Calculated properties

* amorphous In-Ga oxide (In:Ga = 3:1), defect-free: r²SCAN with semicore states (remark: such values missed their lab check; a learned potential made the glass) mean size of the quadrupole coupling C_Q of ⁷¹Ga (highest of 4 quenched samples) 19.1 MHz, scatter (1σ) of the mean size of the quadrupole coupling C_Q of ⁷¹Ga (over 4 quenched samples) 1.3 MHz
* amorphous WO3 with 4.1 OH per nm² (a model of tungsten's native oxide), reaction O-H* + MoCp2H2 → O-MoH2(C5H5)* + CpH (MoCp2H2 = bis(cyclopentadienyl)dihydridomolybdenum), 1.46 nm² cell, gas at 10 Pa: transition-state theory on HSE06-D3(BJ)//r²SCAN+rVV10 (remark: r2SCAN+rVV10 missed its lab check on sticking probabilities; one patch of a glass that a learned potential made) Arrhenius activation energy at 250 °C, relative to the adsorbed state 0.90 eV, log10 of the rate constant from the adsorbed state in s⁻¹ at 250 °C 3.7, log k$_b$ (base 10, backward reaction, s⁻¹) at 250 °C 10.7, log10 of the reaction probability per surface collision at 250 °C -5.6
* gaseous TiCl3(NEt2): PBE0-D3(BJ) dipole moment μ 4.53 D, highest occupied molecular orbital eigenvalue, ε$_{HOMO}$ -7.56 eV, calculated ΔE$_{HOMO}$-LUMO 4.82 eV, ZPE 376.6 kJ mol⁻¹, standard absolute molar entropy, 298 K 488 J/(mol K), harmonic frequency of the mode with the highest IR intensity 488 cm-1
* the reaction Ni(acac)* → Ni* + acac* on Si-terminated NiSi2(111), acac: acetylacetonate: optB88-vdW//rev-vdW-DF2 (remark: the same calculation in rev-vdW-DF2 missed its lab check; the barrier may be far too high, as the path may not begin at the reactant's lowest pose; an earlier saddle may be higher) forward activation barrier from the adsorbed reactant 0.72 eV
* La-doped polar orthorhombic ZrO$_2$ (Pca2₁) with La on 6.25% of cation sites and charge-compensating vacancies on 1.56% of O sites, (111) film at -2% biaxial strain, one quasi-random Zr30La2O63 cell, single domain, axis 1 the long one and 3 along the polarization as counted from fluorite: r²SCAN+rVV10 (remark: not checked against measurements) d$_{33}$,eff of a clamped film along the film normal -8.20 pm/V
* gas-phase reaction GaMe2(OCH2CF3) → GaMe2 + OCH2CF3: ωB97M(2)//PBE0-D3(BJ) (remark: not checked against measurements) bond dissociation enthalpy, ΔH_298 427.2 kJ mol⁻¹
* non-polar Pbcn phase of HfO$_2$ with 18.8% of the cations replaced by Ti, stress-free, one quasi-random Hf26Ti6O64 cell: PBEsol (remark: not checked against measurements) shortest edge length of the pseudo-cubic unit cell 4.843 angstrom, intermediate-length cell edge in the pseudocubic setting 5.135 angstrom, length of the longest pseudocubic cell edge 5.673 angstrom
* subsurface nitrogen occupying an interstitial position in Pt(111), 2.1 N atoms/nm², most stable site 2.15 to 4.3 Å deep: rev-vdW-DF2 (remark: this method missed its lab check on pure metals) absorption energy of N relative to NH$_3$(g) − 3/2 H$_2$(g) (negative = exothermic) 2.64 eV, energy referenced to nitrogen adsorbed on the surface 1.63 eV
* elemental silicon, substitutional Tl ($\mathrm{Tl_{Si}}$), net spin 1 μB at charge 0 and 0 μB at charge -1: HISS (remark: such values missed their lab check) effective mode energy in charge state 0, one-dimensional 0/-1 configuration coordinate 17 meV, reorganization energy in charge state -1, from the optimized geometry of charge state 0 0.20 eV, mean number of phonons emitted (Huang–Rhys factor) on relaxing in charge state -1 from the charge 0 geometry 9.0, effective mode energy in charge state -1, one-dimensional 0/-1 configuration coordinate 22 meV, 0 K emission peak width (FWHM) for capture of a CBM electron by the 0 charge state 0.15 eV
* aluminium antimonide, interstitial Ta ($\mathrm{Ta_{i}}$): DD-RSH-CAM (remark: a lower state may be missing; this method missed its lab check) highest stable charge q 2 e, lowest stable charge state -1 e
* β-Si3N4(0001) with 6.0 F and 6.0 NH per nm², F atom (bonded to N of the surface) of reacted F2 (split into F (on N) and F (on Si)), coverage 0.67 per nm²: HSE06 ΔSCF on r²SCAN+rVV10 geometries (remark: not checked against measurements; other products may be lower; less sure, as electrons probably drifted into a level that the hole pulls down) F 1s XPS chemical shift referenced to the F-bonded F atom of gas-phase F$_2$ -5.79 eV
* the gas-phase reaction Rh(EtCp)(CO)2 + NH3 → Rh(NH2)(CO)2 + EtCpH: ωB97M(2)//PBE0-D3(BJ) (remark: not checked against measurements) reaction enthalpy at 298 K 209.4 kJ mol⁻¹
* the gas-phase dissociative electron attachment e⁻ + AlMePh → AlPh + CH3⁻: r²SCAN-D4//ωB97X-D3(BJ) (remark: not checked against measurements) thermodynamic energy threshold E$_{thr}$ at 0 K 2.15 eV
* a-SiBCN containing 8 at.% H (Si$_{28}$B$_{24}$N$_{54}$C$_8$H$_{10}$ cell), one Ne atom, at one cell's bottleneck, in a ring of 7 Si, 2 B and 9 N atoms, centred 1.73 Å from the nearest atom of the undisturbed glass, closest contact Ne to H 1.84 Å: r²SCAN+rVV10 (remark: not checked against measurements; the glass is a bond-switching model; the top is approximate, as no saddle converged) permeation activation energy E$_P$ (maximum along the most favorable pathway through the glass, measured from the free gas) 0.10 eV, migration energy E$_m$ (deepest site to the peak of the lowest-barrier path across the glass) 0.27 eV, ZPE correction to the permeation barrier 0.02 eV
* a shorted capacitor of polar (Pca21) Hf0.5Zr0.5O2 (001) between Mo(110) electrodes, 8 cation planes thick, ordered alloy, bcc Mo strained to fit the film, abrupt single-domain model, polarization counted from cubic fluorite, with Nb in place of all the outermost cations and 1/2 O added for each outermost cation at its top interface, polarized toward the top interface: HSE06 band edges on the r²SCAN+rVV10 line-up (remark: this method missed its lab check) Φ$_n$ (P pointing away from the interface) 2.10 eV, n-type Schottky barrier with polarisation pointing towards the interface 2.06 eV, p-type Schottky barrier with polarisation pointing away from the interface 3.66 eV, Φ$_p$ (P pointing toward the interface) 3.70 eV
* the gas-phase ion-pair formation e⁻ + TiCl2(NH3) → TiCl(NH3)⁺ + Cl⁻ + e⁻: CCSD(T)//ωB97X-D3(BJ) (remark: not checked against measurements) thermodynamic energy threshold E$_{thr}$ at 0 K 7.57 eV
* nickel monoaluminide in Pm-3m, Sn incorporated on the Al sublattice ($\mathrm{Sn_{Al}}$): optB86b-vdW on r²SCAN geometries (remark: not checked against measurements) E$_{sol}$(Sn), μ_Sn = E$_{bulk}$(Sn), μ_Al = E$_{bulk}$(Al) 1.57 eV
* gaseous Al(AsH3)⁻, anion of: (arsine)aluminium: ωB97M-V//ωB97X-D3(BJ) multiplicity of the electronic ground state 3
* atomic chlorine on Ru(0001) precovered with a monolayer of H at fcc hollow sites, coverage 0.99 per nm²: r²SCAN+rVV10 shortest Cl_ads–Ru_surf bond distance 2.51 angstrom
* 3C-SiC (space group F-43m) doped with 3.0×10²¹ cm⁻³ Bi occupying 6.25% of the Si sites, periodic array of neutral dopants, at the undoped r2SCAN lattice, no spin-orbit coupling: TASK on r²SCAN geometries (remark: the same calculation in HSE06 missed its lab check) rigid-band conductivity effective mass of the pure host at the same free-electron density 0.385 m_e, unscreened intraband plasma energy ħω_p of the dopant-free host with the Fermi level rigidly shifted to the same electron density 3.29 eV
* clean W(110) surface, one impact of a neutral 5 eV Cl atom, incident along the normal, aimed at a point 0.1 Å from the highest W atom, on a line that passes 0.10 Å from W at the top and 1.48 Å from W 2.1 Å below the top, slab at 0 K, depths below the host's highest atom, negative above it: r²SCAN molecular dynamics (remark: one trajectory, not a mean) distance from the projectile to the nearest atom at 62.2 fs 3.39 angstrom
* corundum (aluminum(III) oxide), Rh incorporated on the Al sublattice ($\mathrm{Rh_{Al}}$), net spin 1 μB at charge +1 and 0 μB at charge 0: r2SCAN (remark: such values missed their lab check) 0 K emission peak width (FWHM) for capture of a CBM electron by the +1 charge state 0.69 eV
* amorphous In-Ga-Zn oxide (In:Ga:Zn = 3:1:2), O atom (bonded to 2 In and 2 Zn at 2.01 to 2.31 Å), defect-free, quenched sample 6: HSE06 on r²SCAN geometries (remark: such values missed their lab check; a learned potential made the glass) oxygen-17 quadrupolar coupling C_Q -2.52 MHz
* tantalum(III) nitride in P-6m2, vacancy-mediated migration of Ag, on N's site, paired with a vacancy of N: PBEsol on r²SCAN geometries (remark: not checked against measurements; may not be converged with the cell's size; the host rearranges differently round the pair and the lone vacancy) impurity–vacancy binding energy (positive if attractive) 0.99 eV
* Al in Fm-3m, free-standing 2.11 nm diameter [100] nanowire, 88 atoms per repeat: r2SCAN (remark: this method missed its lab check on elements' work functions) Φ 4.29 eV
* solid Co(tBu-dad)2, molecular crystal, space group P212121, 4 formula units per primitive cell: r²SCAN-D4//rev-vdW-DF2 (remark: the same calculation in rev-vdW-DF2 missed its lab check on differences between like compounds) static-lattice sublimation energy 109.8 kJ mol⁻¹, heat of sublimation at 298 K (approximated as static energy − 2RT) 104.8 kJ mol⁻¹, D4 London dispersion contribution to the sublimation energy (no vibrations) 80.8 kJ mol⁻¹
* methylated a-SiO$_2$ (SiOCH model) with 2.8 Si-CH$_3$ and 1.4 OH per nm², reaction C4H10O3P* + H2 → BuPO3H2 + H* at a full inhibitor layer of butylphosphonic acid (bound by BuPO3H2 + OH* → PC4H10O3* + H2O; 0.7 per nm²), 1.45 nm² cell: r²SCAN+rVV10 (remark: this method missed its lab check on layers' densities and losses; one patch of a glass that a learned potential made; the slab may have a lower form) transition-state energy relative to the adsorbed state 1.66 eV, E$_{TS}$ relative to the separated reactants 1.57 eV, final-state energy with products adsorbed, relative to reactants at infinite separation 1.01 eV, ΔE$_r$ for non-interacting reactants going to non-interacting products 1.68 eV, by-product desorption energy 0.67 eV
* SiH$_2$I$_2$(ads) on TiSi(210) (Si-term., b < c < a): detailed balance with unit sticking on r²SCAN+rVV10//rev-vdW-DF2 (remark: the same calculation in rev-vdW-DF2 missed its lab check on binding energies; some starts fell apart, so it may be short-lived) log10 of the desorption rate constant in s⁻¹ at 200 °C -4.1, log10 of the desorption rate constant in s⁻¹ at 300 °C -0.5, log10 of the desorption rate constant in s⁻¹ at 400 °C 2.1
* amorphous indium gallium zinc oxide with an atomic ratio of In:Ga:Zn = 3:1:1, Ga atom (bonded to 4 O; 2.92 Å from the defect) at interstitial H (charge -1; as a hydroxyl; nearest metals In at 2.7 Å, In at 2.8 Å, In at 2.9 Å, Ga at 2.9 Å and Zn at 3.1 Å): HSE06 on r²SCAN geometries (remark: such values missed their lab check; a learned potential made the glass; it may ionize in a larger cell; metals trap two of the electrons, and in HSE06 such forms are almost never as stable as charge +1; includes a lasting rearrangement of the glass) NQCC C_Q for Ga-71 -11.8 MHz
* PSG with a cation fraction P/(P + Si) of 1/9 (model Si$_{32}$P$_4$O$_{74}$), reaction Si-O + HF → Si-F + H-O of one molecule with one Si-O bond, at one 1.61 Å bond picked as typical, with the attacked Si bonded to 4 O, and the leaving O to 2 Si at an angle of 162° to the bond: r²SCAN on r²SCAN+rVV10 geometries (remark: barely checked against measurements; the glass is a bond-switching model; probably about 0.2 eV too low, to judge by coupled cluster on molecules; a higher saddle may lie on the way) transition state energy E$_{TS}$ (referenced to the free gas and pristine glass) 1.36 eV, barrier height from the molecule's lowest-energy configuration adjacent to the bond 1.96 eV
* amorphous Si$_2$N$_2$O with one added Ga atom, charge +1, mean over cells: r2SCAN (remark: not checked against measurements; a learned potential made the glass; the guest binds to a flaw of the glass in some cells) effective migration barrier over 10 Å, measured from the lowest site 2.94 eV
* electron-induced dipolar dissociation (DD) of an isolated MoS molecule into Mo⁺ and S⁻: ωB97M-V//ωB97X-D3(BJ) (remark: not checked against measurements; unsure, as CCSD(T) disagrees) thermodynamic energy threshold E$_{thr}$ at 0 K 8.43 eV